Simulation summary

gaseous Ru(OH) (name: hydroxoruthenium) was studied in ωB97M-V//ωB97X-D3(BJ), where its Ru 4d share of the orbital emptied by vertical ionization equals 90 % and its root-mean-square radius of the orbital emptied by vertical ionization equals 1.2 Å.

Indium occupying the silicon site at a single Shockley fault with (4,2) stacking on the (0001) plane of silicon carbide [P6₃mc, hexagonal] (6H polytype, Zhdanov numbers counted towards the Si face, charge -1) was studied in HSE06 on r2SCAN geometries (remark: not checked against measurements), where its segregation energy (on the site nearest the fault plane, negative if bound, from the side of the polar fault on which the guest's energy is lower) equals 0.018 eV and its segregation energy (on the lowest site near the fault, negative if bound, from the side of the polar fault on which the guest's energy is lower) equals -0.046 eV.

Within ωB97M-V//r2SCAN+rVV10, the reaction [C3H8Si]H* + RuO4 → [C3H8Si]ORuO2(OH)* at a full inhibitor layer of (dimethylamino)trimethylsilane (bound by SiMe3(NMe2) + H* → SiC3H9* + C2H7N; 0.7 per nm²) on methylated amorphous SiO2 (a model of SiOCH), with 2.8 Si-CH3 and 1.4 OH per nm² (1.45 nm² cell) (remark: not checked against measurements; an unconfirmed saddle; its electronic state is in doubt; one patch of a glass that a learned potential made; the slab may have a lower form) is found to have a transition-state energy (relative to the separated reactants) of 0.77 eV and an activation barrier (from the adsorbed state) of 1.35 eV.

Within detailed balance with unit sticking on rev-vdW-DF2, Al(C₂H₅)₂F adsorbed on the Al-terminated Al₃Ta(110) surface (remark: this method missed its lab check on binding energies) is found to have a log10 of the desorption rate constant in s⁻¹ (200 °C) of 0.7, a log10 of the desorption rate constant in s⁻¹ (300 °C) of 3.8 and a log10 of the desorption rate constant in s⁻¹ (400 °C) of 6.0.

Within HSE06 on r2SCAN+rVV10 geometries, zinc blende AlN with Be on 6.25% of the cation sites and compensating vacancies on 2.08% of the N sites (stress-free, one quasi-random Al45Be3N47 cell) (remark: not checked against measurements) is found to have a highest filled level relative to the wurtzite phase's (aligned at the anions) of -0.07 eV and a lowest empty level relative to the wurtzite phase's (aligned at the anions) of -0.21 eV.

Within r²SCAN, wz-Ga₀.₇₅Sc₀.₂₅N with a cation-site B concentration of 4.17% (stress-free, one quasi-random Ga34Sc12B2N48 cell, uniform polarization reversal through the layered hexagonal structure) (remark: the same calculation in r2SCAN+rVV10 missed its lab check; real films switch at far lower fields) is found to have an intrinsic coercive field from the path's steepest slope (forward) of 22.8 MV/cm and an intrinsic coercive field from the path's steepest slope (backward) of 23.0 MV/cm.

an isolated system of one neutral vanadium atom and one neutral nickel atom (lowest electronic state found, relative to the separate atoms) was studied in scalar-relativistic CCSD(T) (remark: not checked against measurements), where its interaction energy (1.2 Å apart) equals 19.78 eV, its interaction energy (1.3 Å apart) equals 10.64 eV, its interaction energy (1.4 Å apart) equals 5.491 eV and its interaction energy (1.5 Å apart) equals 2.695 eV.

Within LAK on r2SCAN geometries, an In atom (bonded to 6 O; 2.61 Å from the defect) at interstitial H (charge -1; as a hydroxyl; nearest metals In at 2.4 Å, In at 2.5 Å, In at 2.6 Å, Ga at 2.8 Å and In at 3.1 Å) in amorphous ternary oxide containing indium and gallium in a mole ratio of 2 to 1 (remark: such values missed their lab check, which had only other elements; a learned potential made the glass; the structure isn't a minimum in HSE06; it may ionize in a larger cell; metals trap two of the electrons, and in HSE06 such forms are almost never as stable as charge +1) is found to have a quadrupole coupling C_Q of ¹¹⁵In of 234 MHz.

Hf₃Ni₄Ge₄ (hafnium nickel germanide) [Immm, orthorhombic] (r2SCAN structure, axes a < b < c) was studied in r2SCAN + Boltzmann transport with a constant mean free path (remark: this method missed its lab check; so anisotropic that a polycrystal's value can lie far from the mean), where its ordinary weak-field Hall coefficient at 295 K (negative if electron-like) (field along a) equals 7.11 ×10⁻¹⁰ m³/C, its ordinary weak-field Hall coefficient at 295 K (negative if electron-like) (field along b) equals -12.9 ×10⁻¹⁰ m³/C, its ordinary weak-field Hall coefficient at 295 K (negative if electron-like) (field along c) equals 30.6 ×10⁻¹⁰ m³/C and its ordinary weak-field Hall coefficient at 295 K (negative if electron-like) (averaged over directions) equals 8.26 ×10⁻¹⁰ m³/C.

Within PBEsol ΔSCF on r2SCAN+rVV10 geometries, a C atom (bonded to H, 2 C and Mg; one of 6 alike) of intact adsorbed MgCp2 on amorphous HfO₂ with 6.7 OH groups/nm² (coverage 0.84 per nm²) (remark: its lab check passed, but had no case like this; one small patch, and a learned potential made the glass; partly dissociated, with a bond stretched by over 18%) is found to have a core-level C 1s binding energy (from the vacuum level of the adsorbate-free surface, calibrated to one measured line) of 288.10 eV.

Within ωB97X-D3(BJ), gaseous SiMe3(OAc) (name: (acetato)trimethylsilane) is found to have a Si-C distance (center to ligand) of 1.860 Å, a shortest Si-O distance (center to ligand) of 1.709 Å, a longest Si-O distance (center to ligand) of 2.926 Å, a smallest C-Si-C angle of 111 degrees, a largest C-Si-C angle of 112 degrees and a smallest C-Si-O angle of 83 degrees.

interstitial H near the interface of SiO2 on Si(001) (model 2) (7.3 Å into the Si from interface 1, bonded to 2 Si at charge +1, bonded to 1 Si at charge -1) was studied in HISS (remark: one site in one model; its depth differs with its charge; the same calculation in HSE06 missed its lab check), where its effective correlation energy U (charge 0) equals -0.28 eV.